| formula | case | theory | remark | result |
|---|---|---|---|---|
| W(110), with half a layer of O in threefold hollows (2×1) | reaction Hf(NMe2)4 → Hf(NMe2)3* + NMe2* (Hf(NMe2)4 = tetrakis(dimethylamido)hafnium) at a full inhibitor layer of aniline (bound by aniline → C6H6N* + ½ H2; 3.5 per nm²), 1.70 nm² cell | optB88-vdW//r²SCAN+rVV10 | not checked against measurements; the inhibitors move aside, over an unknown barrier | ΔE$_{rxn}$ (separated reactants → adsorbed products) 0.55 eV |
| bare TiN(100) surface | bis(ethylcyclopentadienyl)ruthenium adsorbed on a full inhibitor layer of 1,2-ethanedithiol (bound by ethanedithiol → C2H5S2* + ½ H2; 3.4 per nm²), 1.78 nm² surface unit cell | transition-state theory on optB88-vdW//r²SCAN+rVV10 | not checked against measurements; the reference layer relaxed to a lower form; with estimated vibrations | Arrhenius parameter E$_{a}$ of molecular desorption at 250 °C 0.95 eV; lg(k$_{des}$/s⁻¹), molecular desorption, T = 150 °C 6.9; lg(k$_{des}$/s⁻¹), molecular desorption, T = 250 °C 9.1; lg(k$_{des}$/s⁻¹), molecular desorption, T = 350 °C 10.5 |